Computed values

formula, space group, method, result
AgOF, No. 71, HSE06, "calculated smallest direct band-gap energy Eg,dir 1.67 eV; calculated fundamental gap including spin–orbit effects 1.63 eV"
GeSi2O6, No. 15, HSE06, "calculated smallest direct band-gap energy Eg,dir 6.82 eV"